{"compound": "Cr2Nb8O7(1 0 1)", "space_group": "I4/mmm", "system": "no spin", "method": "DFT-r2SCAN", "surface energy γ [J m⁻²]": 2.26}
{"compound": "MnAs2", "space_group": "Pnnm", "method": "DFT-r2SCAN", "ρ_calc [g/cm^3]": 6.13, "energy above the lowest-energy combination of other phases [meV per atom]": 21, "cohesive energy [eV atom⁻¹]": 3.27, "density of states at the Fermi level [per eV per atom]": 0.31}
{"compound": "CaNb2S6", "space_group": "P-1", "method": "DFT-r2SCAN", "heat of formation [eV atom⁻¹]": -1.28}
{"compound": "Sr3NiZn2Sb4", "space_group": "P2_1/m", "method": "DFT-r2SCAN", "heat of formation [eV atom⁻¹]": -0.73}